Simulation summary

- GaAl2N2P in P21: WC calculated band gap 2.59 eV
- GaGe in F-43m: optB86b-vdW calculated band gap 0.00 eV
- La6CdInC2 in P4/mmm, +0.8% biaxial strain in the (110) plane: MACE-MPA-0 (machine-learned potential) strain energy E_s 0.962 meV/atom, direction-averaged in-plane stress σ_ip (positive for tension) 0.682 GPa
- stannite-type Cu2HgGeS4: HSE03 calculated band gap 0.91 eV [expt.: Cu2HgGeS4 (high-temperature orthorhombic, Pmn21): band gap = 1.6 eV]